4H-carborundum (No. 186), C-on-Si antisite paired with Si-site Ga, 4H polytype, charge state -1, point group Cs; HSE06 at r2SCAN's lattice; ⟨d(C–C)⟩ over 3 C neighbors of the defect C: 1.656 Å